{"compound": "tetragonal tantalum nickel phosphide TaNi4P2", "space_group": "P42/mnm", "system": "(0 0 1)-oriented surface, thickness t = 7.0 Å", "method": "r²SCAN+rVV10", "work function [eV]": 4.9}
{"compound": "MgPtAgGa", "space_group": "F-43m", "system": "(110) surface, 6.7 Å film", "method": "r²SCAN+SOC", "work function [eV]": 4.4}
{"compound": "intermetallic Fe2Co3Ni2", "system": "thin (100)-oriented layer, approximately 8 Å thick, indexed in the ordered unit cell, with Ru on the outermost Fe sites", "method": "LDA", "work function [eV]": 4.7}
{"compound": "rhombohedral intermetallic Ni3Sn2", "space_group": "R-3m", "system": "(10-11)-oriented surface, thickness t = 13.2 Å", "method": "GGA-PBEsol", "work function [eV]": 4.5}
{"compound": "orthorhombic intermetallic Co3NiCu3", "space_group": "Imm2", "system": "(0 1 0)-oriented surface, thickness t = 3.5 Å", "method": "GGA-PBEsol", "work function [eV]": 4.8}
{"compound": "CaLa2Ir", "space_group": "R-3m", "system": "(11-20) surface, 4.1 Å film", "method": "optB88-vdW", "work function [eV]": 2.0}
{"compound": "monoclinic intermetallic Fe2Pt2PdNi2", "space_group": "C2/m", "system": "(0 0 1)-oriented surface, thickness t = 11.7 Å", "method": "GGA-PBEsol", "work function [eV]": 4.5}
{"compound": "hexagonal lanthanum nickel germanide La2Ni3Ge", "space_group": "P-6m2", "system": "(11-20)-oriented surface, thickness t = 8.2 Å", "method": "HISS", "work function [eV]": 3.6}
{"compound": "tetragonal intermetallic Hf2PdCu2", "space_group": "P4/mbm", "system": "(1 0 1)-oriented surface, thickness t = 12.3 Å", "method": "HSE", "work function [eV]": 3.7}
{"compound": "Ta6Cr5Mn", "space_group": "Immm", "system": "(001) surface, 6.5 Å film", "method": "HISS", "work function [eV]": 4.6}
{"compound": "monoclinic intermetallic Zr2CoNi", "space_group": "P21/m", "system": "(0 1 0)-oriented surface, thickness t = 6.0 Å", "method": "HSE", "work function [eV]": 4.0}
{"compound": "intermetallic Ti2Pd2Ag", "system": "thin (100)-oriented layer, approximately 15 Å thick, indexed in the ordered unit cell, with Cu on the outermost Pd sites", "method": "r²SCAN", "remark": "doubtful", "work function [eV]": 3.7}
{"compound": "rhombohedral intermetallic Mg2Pd3Sn2", "space_group": "R3m", "system": "(11-20)-oriented surface, thickness t = 9.0 Å", "method": "HSE", "work function [eV]": 4.2}
{"compound": "cubic platinum oxide PtO2", "space_group": "Pa-3", "system": "(0 0 1)-oriented surface, thickness t = 4.9 Å", "method": "r²SCAN", "work function [eV]": 6.7}
{"compound": "triclinic intermetallic Ag5In4", "space_group": "P-1", "system": "(0 1 0)-oriented surface, thickness t = 9.1 Å", "method": "HSE", "work function [eV]": 4.2}
{"compound": "trigonal manganese telluride MnTe2", "space_group": "P-3m1", "system": "2D form, 2 layers thick", "method": "LDA", "work function [eV]": 4.9}
{"compound": "rhombohedral sodium chromium selenide NaCrSe2", "space_group": "R3m", "system": "(11-20)-oriented surface, thickness t = 7.4 Å", "method": "LDA", "work function [eV]": 4.3}
{"compound": "La2AuCu", "space_group": "Pmn21", "system": "(110) surface, 7.9 Å film", "method": "r²SCAN+rVV10", "work function [eV]": 3.0}
{"compound": "intermetallic La8PtAu2", "system": "thin (110)-oriented layer, approximately 10 Å thick, indexed in the ordered unit cell, with Y on the outermost La sites", "method": "r²SCAN", "work function [eV]": 2.9}
{"compound": "CsCl-type RhSm", "system": "(1 1 0)-oriented surface, thickness t = 4.8 Å", "method": "HSE", "work function [eV]": 2.8}
{"compound": "tetragonal dysprosium vanadium oxide DyVO4", "space_group": "I41/a", "system": "(0 0 1)-oriented surface, thickness t = 8.3 Å", "method": "GGA-PBEsol", "work function [eV]": 5.8}
{"compound": "hexagonal intermetallic TaSn2", "space_group": "P6422", "system": "(0001)-oriented surface, thickness t = 9.8 Å", "method": "HSEsol+SOC", "work function [eV]": 4.4}
{"compound": "rhombohedral intermetallic Co2Al3", "space_group": "R-3m", "system": "(10-11)-oriented surface, thickness t = 4.7 Å", "method": "GGA-PBEsol", "work function [eV]": 4.2}
{"compound": "orthorhombic uranium molybdenum carbide UMoC2", "space_group": "Pnma", "system": "(0 0 1)-oriented surface, thickness t = 11.0 Å", "method": "HSE", "work function [eV]": 5.0}